Calculated properties

Within HSE06 on r2SCAN+rVV10 geometries, wurtzite GaN with B on 16.7% of the cation sites ((0001) film at 0% biaxial strain, one quasi-random Ga40B8N48 cell, uniform polarization reversal through the layered hexagonal structure) (remark: not checked against measurements) is found to have a ferroelectric switching barrier of 402.0 meV per formula unit.
Within optB88-vdW//rev-vdW-DF2, RuCl₂(CO)₂* dissociation into RuCl₂(CO)* and CO* on Ru(0001) (remark: this method puts whole depositions too far uphill) is found to have an energy of reaction with all species adsorbed separately of 0.36 eV.
The reaction [C4H9S]* + MoO2Cl2 → Cl* + [C4H9S]MoO2Cl at a full inhibitor layer of butanethiol (bound by BuSH + OH* → C4H9S* + H2O; 3.0 per nm²), less one molecule per cell, on hydroxylated monoclinic ZrO$_2$(-111) facet bearing 4.5 bridging OH groups per square nanometer (surface cell area 1.33 nm², p = 10 Pa) was studied in transition-state theory on rev-vdW-DF2//r2SCAN+rVV10 (remark: not checked against measurements; no saddle was found; the products lie above the transition state; with estimated vibrations), where its log10 γ (γ = reaction probability per collision) at 400 °C equals -0.1.
Within DD-PBE0, interstitial hydrogen in amorphous indium gallium zinc oxide (In:Ga:Zn = 2:1:2) (number of atoms: 161, sample index: 4) (remark: a learned potential made the glass; not checked against measurements; corrected for the glass's own relaxation) is found to have a charge transition level ε(+1/-1) below the CBM using the lowest-energy site of each charge state (-1 state restricted to the hydride) of -0.81 eV and an E$_{CBM}$ − ε(+1/-1), each charge state in its own ground-state site of -0.42 eV.
the gas-phase dissociative ionization e⁻ + AlMe(NMe3) → AlMe⁺ + NMe3 + 2 e⁻ was studied in B2GP-PLYP-D3(BJ)//ωB97X-D3(BJ) (remark: not checked against measurements), where its reaction threshold energy from thermochemistry at 0 K equals 8.24 eV.
Yb-substituted wurtzite AlN (33.3% cation-site substitution) (zero stress, single Al$_{32}$Yb$_{16}$N$_{48}$ SQS, monodomain state) was studied in DFT-LDA (remark: the same calculation in r2SCAN+rVV10 missed its lab check), where its piezoelectric coefficient d$_{33}$ equals 21.6 pm/V, its piezoelectric coefficient d$_{31}$ equals -8.8 pm/V, its piezoelectric coefficient d$_{15}$ equals -4.1 pm/V and its d33,f piezo coefficient of a clamped thin film (c-axis direction) equals 10.91 pm/V.
Within ωB97M-V/C-PCM//B3LYP-D4, the Si–C bond-breaking reaction of SiF$_3$-CH(SiH$_3$)$_2$ (a cluster modeling SiC or SiCO) with F⁻ in water (3 added explicit waters, c(etchant) = 1 mol/L, along the associative path) (remark: this method missed its lab check) is found to have an effective activation Gibbs energy at 25 °C (maximum rise above the lowest preceding minimum, reactants and off-path minima included) of 115.8 kJ/mol and a log10(k$_{Eyring}$/s⁻¹) per bond at 25 °C with 1 mol/L etchant of -7.5.
Within r²SCAN, molybdenum interstitial in amorphous La$_2$O$_3$ (charge +3 e, most stable site in each amorphous cell, cell-averaged) (remark: this method missed its lab check; a learned potential made the glass) is found to have a minimum interatomic distance to Mo of 2.11 Å.
Within PW6B95-D3(BJ)//ωB97X-D3(BJ), the gas-phase reaction MoOCl4 + SiF(OSiH3)3 → MoOCl3F + SiCl(OSiH3)3 (second reactant: a molecular model of a fluoride; surface modeled: silica) (remark: not checked against measurements) is found to have an enthalpy barrier at 298 K with respect to the free reactants on the singlet potential energy surface of 77.2 kJ/mol.
the aqueous [Pd(C$_3$H$_4$N$_2$)(H$_2$O)$_3$]²⁺ ion (square planar, singlet, ligand bound by 1 ring N, protonated at ring N; ligand, in any protonation state: imidazole) was studied in B3LYP-D4/C-PCM with no outer waters, where its O-H bond distance (most positive H) equals 0.975 Å, its zero-point vibrational energy equals 396.6 kJ/mol and its ligancy of Pd equals 4.
the dissociation step PO(a) → O(a) + P(a) on TiAl(110) (γ phase, Al termination) was studied in harmonic transition-state theory on rev-vdW-DF2 (remark: this method missed its lab check on barriers), where its log10 of the forward rate constant in s⁻¹ at 200 °C equals 12.7, its log10 of the forward rate constant in s⁻¹ at 300 °C equals 12.7, its log10 of the forward rate constant in s⁻¹ at 400 °C equals 12.7 and its log10 of the reverse rate constant in s⁻¹ at 300 °C, per site at unit coverages equals -4.8.
Within HSE06 on r2SCAN geometries, a Zn atom (bonded to 4 O; 3.21 Å from the defect) at an O vacancy holding two H (charge +2; as one H on metal and a hydroxyl; the missing O was bonded to 1 In and 3 Zn; nearest metals Zn at 1.9 Å, Zn at 2.0 Å, Zn at 2.4 Å, In at 2.6 Å and Ga at 3.1 Å) in amorphous oxide with a metal composition of In:Ga:Zn = 1:1:4 (remark: such values missed their lab check; a learned potential made the glass; the sign means little, as η is near 1) is found to have a ⁶⁷Zn quadrupole coupling constant (C_Q) of -22.4 MHz.
Within r2SCAN-D4//PBE0-D3(BJ), the gas-phase reaction Ru(iPr-amd)3 + H2O → Ru(OH)(iPr-amd)2 + HiPr-amd (iPr-amd: N,N'-diisopropylacetamidinato) (remark: not checked against measurements) is found to have an enthalpy change of the reaction at 298 K of 82.8 kJ/mol.
a neutral Na atom interacting with a neutral Co atom in vacuum (unrestricted formalism, lowest electronic state obtained) was studied in scalar-relativistic r2SCAN, where its number of spin-up minus spin-down electrons with the atoms 0.15 Å apart equals 0.00, its number of spin-up minus spin-down electrons with the atoms 0.2 Å apart equals 0.00, its number of spin-up minus spin-down electrons with the atoms 0.25 Å apart equals 0.00, its number of spin-up minus spin-down electrons with the atoms 0.35 Å apart equals 0.00, its number of spin-up minus spin-down electrons with the atoms 0.4 Å apart equals 0.00 and its number of spin-up minus spin-down electrons with the atoms 0.45 Å apart equals 0.00.
Within r2SCAN on r2SCAN+rVV10 geometries, a surface Mo atom (bonded to 2 O and 10 Mo, and to I of the adsorbate; 1.2 Å below the adsorbate-free surface's top heavy atom; one of 2 alike) beside intact adsorbed HfI4 on half-monolayer (2×1) phase of O in triply coordinated sites on Mo(110) (adsorption density 0.89 nm⁻²) is found to have a ground-state QTAIM charge of Mo of 0.46 e, a Bader charge on Mo in the core-hole state, including the charge of the hole of 0.01 e and a peak-to-peak variation of the initial-state molybdenum 3d5/2 shift among like atoms of 0.11 eV.
Within r2SCAN+rVV10, monoclinic (P21/c) Hf0.5Zr0.5O2 with Al on 12.5% of the cation sites and compensating vacancies on 3.12% of the O sites (clamped to the polar phase's (111) plane at +2% biaxial strain, in its own lowest orientation, one quasi-random Hf14Zr14Al4O62 cell) is found to have a volume per cation of 33.03 Å3 and a σ$_{in}$-plane, mean (+ tensile, − compressive) of 0.3 GPa.
the reaction NH* + O* → OH* + N* on Al-terminated Al$_3$Ti(110) was studied in RPBE//rev-vdW-DF2, where its E$_{act}$ vs. separately adsorbed reactants equals 1.05 eV.
the gas-phase dissociative electron attachment e⁻ + SiMe2(NMe2) → SiMe2 + NMe2⁻ was studied in ωB97M-V//ωB97X-D3(BJ) (remark: not checked against measurements), where its reaction threshold energy from thermochemistry at 0 K equals 2.30 eV.
As on the O site in cubic scandium oxide (space group Ia-3, cubic) was studied in r2SCAN with HSE06 band edges (remark: a further charge may be stable; this method missed its lab check), where its highest stable defect charge state equals 5 e and its lowest value of q among the stable charge states equals -1 e.
Within HSE06-D3(BJ)//r2SCAN+rVV10, the reaction GeH2(g) + H* → GeH3* (insertion in a surface bond) at a surface Si atom on Si(110):H (surface supercell of 1.25 nm²) (remark: not checked against measurements) is found to have a reactant adsorption energy (negative if bound) of -0.96 eV and a reaction energy from separated reactants to product of -2.24 eV.
Within ωB97M-V/SMD//B3LYP-D4, hydrolysis of the Si–N bond in the SiBN cluster model Si(NH$_2$)$_3$-NHBH$_2$ by H2O in aqueous solution (associative mechanism, in pure water, 3 extra water molecules treated explicitly) (remark: this method missed its lab check) is found to have a ΔE$_{el}$(separated reactants → product complex) of -115.1 kJ/mol.
The etch step (*Ge)2(*GeCl)GeCl + H2O(g) → (*Ge)2(*GeCl)Ge(OH) + HCl(g) (H2O replacing Cl) on Ge(100)(2×1) with two Cl atoms per dimer (one on each Ge) (in-plane cell area of 1.28 nm²) was studied in r2SCAN+rVV10 (remark: its k-points omit Γ, so the gap may be too wide), where its slab valence band maximum (VBM) including surface states, relative to vacuum, before reaction equals -6.41 eV, its lowest unoccupied level of the slab relative to the vacuum level before reaction equals -5.10 eV, its highest occupied eigenvalue of the reacted slab, referenced to the vacuum level, with no gas-phase products present equals -6.27 eV and its position of the slab's lowest empty electronic level after the step and loss of any gaseous product (vacuum level set to zero) equals -4.95 eV.
Within r²SCAN, interstitial H near the interface of amorphous HfO2 on amorphous In2O3 (0.5 Å into the amorphous HfO2 from interface 2, bonded to 1 O at charge +1, bonded to 2 In at charge -1) (remark: one site in one model; one charge is only metastable; its depth differs with its charge; the same calculation in HSE06 missed its lab check) is found to have a (+1/0) charge transition level above the a-In$_2$O$_3$ VBM of 4.47 eV and a (+1/-1) charge transition level above the a-In$_2$O$_3$ VBM of 2.62 eV.
Ir(111) slab, initially bare, with F surface coverage of 3.9 atoms per square nanometre (cell area 0.76 nm²) was studied in rev-vdW-DF2//r2SCAN+rVV10 (remark: r2SCAN+rVV10 missed its lab check on level shifts), where its electron work function equals 6.86 eV and its ΔΦ relative to the unmodified surface equals 1.09 eV.